[r²SCAN] amorphous InGaZnO4, O atom (bonded to 1 In, 1 Ga and 2 Zn; 3.05 Å from the defect) at an O vacancy (charge +2; the missing O was bonded to 2 Ga and 1 Zn; nearest metals Ga at 2.3 Å, Zn at 2.6 Å, Ga at 3.0 Å, Ga at 3.4 Å and Zn at 3.4 Å) (remark: not checked against measurements; a learned potential made the glass; without the cell's charged background, about 0.2 eV higher per unit of positive charge; with the core hole its sign may differ): O 1s BE shift (initial state only) vs. mean O BE of the defect-free film = 0.37 eV, initial-state contribution to the O 1s binding energy shift, referenced to the same atom with no defect present = 0.33 eV
[transition-state theory on r2SCAN+rVV10] clean Si(001) 2×1, reaction SiH3CH3(g) → SiH2CH3* + H* (dissociative adsorption) at the two atoms of one dimer (bare Si and bare Si), 2.36 nm² surface cell (remark: this method missed its lab check on barriers): log₁₀ of the rate of crossing the barrier from the gas, per free site, in s⁻¹, at p = 1 Torr and T = 400 °C = 3.5, log₁₀ of the rate of crossing the barrier from the gas, per free site, in s⁻¹, at p = 1 Torr and T = 600 °C = 3.2, log₁₀ of the rate of crossing the barrier from the gas, per free site, in s⁻¹, at p = 1 Torr and T = 800 °C = 3.0, log₁₀ of the rate of crossing the barrier from the gas, per free site, in s⁻¹, at p = 1 Torr and T = 1000 °C = 3.0, log10 of the rate coefficient in s⁻¹ for crossing the barrier out of the adsorbed state at 400 °C = 10.0, log10 of the rate coefficient in s⁻¹ for crossing the barrier out of the adsorbed state at 600 °C = 10.6
[r2SCAN+rVV10] W on Mo's site beside an adatom of H in free-standing monolayer 2H-MoSe2 (remark: the same atoms are lower as another defect; not checked against measurements): pair binding energy (isolated defects minus complex) for neutral pair from neutral constituents = 0.00 eV
[r2SCAN+rVV10] α-cristobalite SiO2(101) surface with 4.9 single silanols/nm², etch step (*NH)(*O)2SiF + HF(g) + NH3(g) → (*NH)(*O)SiF2 + *OH + NH3(g) (HF breaking the Si-O back bond, with NH3 as the proton's relay; NH in place of one of the site's O neighbours), 1.63 nm² surface cell (remark: a lower adsorbed state, with the proton already passed, may exist; the saddle may be that of another motion): ZPE(TS) − ZPE(adsorbed reactant) = 0.01 eV
[HSE] A-La2O3, nitrogen–hydrogen complex (N_O–H_i), charge-state-specific ground-state geometry (remark: not checked against measurements): relaxation volume of the defect with charge 0 = 5.7 Å^3, strain derivative of the formation energy in charge state 0 under tensile biaxial strain in the (001) plane = -64 meV/%, ∂E_form/∂ε for [100] uniaxial loading with free lateral relaxation, tensile strain positive, charge 0 = -11 meV/%
[r2SCAN+rVV10//rev-vdW-DF2] Ir(111) with adsorbed Ir(CO)4 (remark: the same calculation in rev-vdW-DF2 missed its lab check; a ligand is bound by another atom than usual; some starts fell apart, so it may be short-lived): formation energy w.r.t. Ir(s) + CH4(g) + H2O(g) + H2(g) = 5.53 eV
[r²SCAN] amorphous oxide with a metal composition of In:Ga:Zn = 1:3:6, O atom (neighbours Ga at 1.81 Å (which has 4 O), Zn at 1.88 Å (4 O), Zn at 1.91 Å (4 O); 2.96 Å from the defect) at an O vacancy (charge +2; the missing O was bonded to 1 Ga and 3 Zn; nearest metals Zn at 2.0 Å, Zn at 2.5 Å, Zn at 2.7 Å, Ga at 2.8 Å and Ga at 3.1 Å) (remark: such values missed their lab check; a learned potential made the glass; includes a lasting rearrangement of the glass; the sign means little, as η is near 1): ¹⁷O quadrupolar coupling constant C_Q = 4.30 MHz, η (EFG) = 0.93
[scalar-relativistic r2SCAN] pair of neutral Ar and Rb atoms in vacuum, most stable electronic state found within the spin-unrestricted approach: ⟨S²⟩ at 3 Å = 0.75, ⟨S²⟩ at 3.25 Å = 0.75, ⟨S²⟩ at 3.5 Å = 0.75
[r2SCAN+rVV10] originally adsorbate-free Ge(100) with buckled dimer rows in p(2×2) order, with 1.6 Cl nm⁻² added by adsorption, 1.28 nm² surface cell (remark: this method missed its lab check on level shifts): vacuum-level shift ΔE_vac from the unmodified surface, with the slab-interior potential as reference = 0.51 eV
[r2SCAN+rVV10] polar orthorhombic (Pca21) Hf0.5Zr0.5O2 with Fe on 6.25% of the cation sites and compensating vacancies on 1.56% of the O sites, fully relaxed, single Hf15Zr15Fe2O63 SQS (remark: not checked against measurements): unit-cell dimension a = 5.241 angstrom, unit-cell edge b = 5.031 angstrom, unit-cell edge c = 5.067 angstrom
[r²SCAN] amorphous Ga-Zn oxide (Ga:Zn = 1:1), O atom (bonded to 2 Ga and 1 Zn at 1.82 to 2.00 Å), defect-free, quenched sample 2 (remark: such values missed their lab check; a learned potential made the glass): ¹⁷O quadrupolar coupling constant C_Q = 4.72 MHz, η (EFG) = 0.76
[HSE06 on r2SCAN+rVV10 geometries] vacancy-compensated Be-doped zinc-blende GaN (6.25% of cation sites substituted, 2.08% of N sites vacant), fully relaxed, single Ga45Be3N47 SQS (remark: not checked against measurements): VBO vs. wurtzite phase, anion-site alignment = -0.01 eV, CBM relative to wurtzite CBM (aligned at the anions) = 0.17 eV
[RPBE//rev-vdW-DF2] the reaction CH3CH(CH3)O* → CH3CHCH3* + O* on Si-terminated C54-TiSi2(111): reaction barrier measured from the adsorbed reactant = 1.24 eV
[r2SCAN+rVV10] polar orthorhombic (Pca21) ZrO2 with Ga on 6.25% of the cation sites and compensating vacancies on 1.56% of the O sites, (001) film, 0% biaxial strain, one Zr30Ga2O63 SQS (remark: not checked against measurements): mean static dielectric constant at fixed strain = 28.2, static dielectric constant perpendicular to the film plane at constant strain = 35.5, ⟨ε∞⟩ = 4.98, clamped static relative permittivity along a (long axis) = 21.2, ε22^S (static) = 27.7, clamped static relative permittivity along the polar axis c = 35.5
[r2SCAN-D4//ωB97X-D3(BJ)] the gas-phase protolysis RhCl(CO)2 + (CH3)2NNH2 → Rh(CH3N(CH3)NH)(CO)2 + HCl (remark: the same calculation in ωB97M-V missed its lab check on activation energies; the saddle lies below the separated products): ΔH‡ (298 K, singlet path, vs. separated reactants) = -60.3 kJ mol⁻¹
[RPBE on rescaled rev-vdW-DF2 geometries] Pt substituting for one Cu atom in the first layer of the Cu(111) surface (remark: the same calculation in rev-vdW-DF2 missed its lab check on pure metals): Pt_Cu defect formation energy with chemical potentials from solid Pt and solid Cu = -0.70 eV, ΔE_seg (this site minus the equivalent site at 4.1 Å depth) = -0.06 eV